SnGeTe2 in No. 123 by PBEsol (remark: doubtful: the cell and its end members may not have kept one structure) → E_mix (ref. SnTe and GeTe, both Fm-3m) 29.16 meV atom⁻¹